compound & space group & case & functional & remark & result \\
\hline
NbMoSi & Pnma & (001) facet, 8.0 Å thick film & HSE12s & doubtful: it includes the strain energy of another functional's geometry & surface energy 2.71 J/m2 \\
NbV$_5$Mo$_2$ & I4/mmm & neutral Nb vacancy (Vac$_\text{Nb}$), simulation box of 32 atoms & r2SCAN & - & mean outward shift of the defect site's first shell of neighbours -0.100 Å; largest shift of a host atom 0.100 Å \\
ScAl$_2$Si & I$\bar{4}$m2 & Pb on the Si site (Pb$_\text{Si}$), 11.1% Pb-doped & r2SCAN & - & lattice constant a 3.914 Å; lattice constant c 8.778 Å; mean distance from the doped site to its 12 nearest neighbours 2.988 Å; change in volume per atom 2.653 % \\
Sr2RhCoSi2 & P-4m2 & - & MACE-MPA-0 (machine-learned potential) & - & formation energy -0.61 eV/atom \\
HfPtSi & Pnma & Al on the Pt site (Al$_\text{Pt}$), 1 in every 8 substituted & r2SCAN & - & substitution energy 2.07 eV \\
Cs7RbAs2I2 & Pm & - & MS-PBEl & doubtful: it includes the strain energy of another functional's geometry & energy of mixing from Cs4AsI and Rb4AsI in the R-3m structure -1.693 meV/atom \\
Cd8O5SeTe2 & Pmm2 & - & r2SCAN & - & density of states within about 0.4 eV of the Fermi level 0.103 states/eV per atom \\
CuCoSnS$_4$ & Imma & Sb on the Co site (Sb$_\text{Co}$), 1 in every 4 substituted & PET-OMat-S (machine-learned potential) & - & substitution energy 0.91 eV \\